First-principles data

reaction cyclo[C(C(C)(CH))CHCHC(CH2)CHCH]* → cyclo[C(CC)CHCHC(CH2)CHCH]* + CH* on Ru(0001) / rev-vdW-DF2 / d_TS(C–C) of the breaking bond 2.06 Å / transition-state imaginary-mode wavenumber with immobile slab atoms, sign dropped 337 cm⁻¹ / net QTAIM charge on the adsorbate in the transition state -1.41 e / zero-point energy correction to the forward activation energy -0.08 eV
wurtzite GaN with Sc on 29.2% of the cation sites, stress-free, one quasi-random Ga34Sc14N48 cell, uniform polarization reversal through the layered hexagonal structure / HSE06 on r2SCAN+rVV10 geometries (remark: not checked against measurements) / energy barrier for polarization reversal 243.9 meV per formula unit
Hf₀.₅Zr₀.₅O₂:Ca (Pca2₁, 9.38% cation-site substitution, 4.69% of O sites vacant for charge balance), 0 GPa, Zr₁₅Hf₁₄Ca₃O₆₁ quasirandom supercell, single configuration / HSE (remark: not checked against measurements; the polar phase is strongly distorted; a more distorted form of the stress-free polar phase is lower) / a-axis lattice parameter 5.250 Å / cell parameter b 5.077 Å / c-axis lattice parameter 5.140 Å
an isolated pair of neutral S and Hf atoms, lowest electronic state found, classical scattering by the repulsive part of the potential, Hf striking S at rest, by laboratory energy / scalar-relativistic r2SCAN (remark: not checked against measurements) / S_n at 657 eV 682 eV Å² / S_n at 1970 eV 1260 eV Å² / S_n at 6567 eV 2210 eV Å² / S_n at 19702 eV 3420 eV Å²